Computed values

| compound | symmetry | system | theory | density of states within about 0.2 eV of the Fermi level [states/eV per atom] |
|---|---|---|---|---|
| Sc$_{3}$RuPd$_{2}$(110) slab | P4/mmm, tetragonal | film thickness 9.1 Å | PBEsol | 0.658 |